{"formula": "F-43m phase of InP with Sc-for-In substitution at 6.25% of the In positions (doping level 1.2×10²¹ cm⁻³)", "case": "periodic doping, neutral charge state, lattice vectors held at pristine r2SCAN+rVV10 values, SOC off", "xc": "r2SCAN", "remark": "not checked against measurements", "average energy of the lowest Sc d-like level in the conduction band referenced to the VBM [eV]": 2.36, "bottom of the lowest Sc d level in the conduction band, above the valence band edge [eV]": 1.98, "top of the lowest Sc d level in the conduction band above the valence band edge [eV]": 3.41, "filling of the lowest Sc d level in the conduction band [%]": 0.0, "Sc weight of the lowest Sc d level in the conduction band [%]": 48}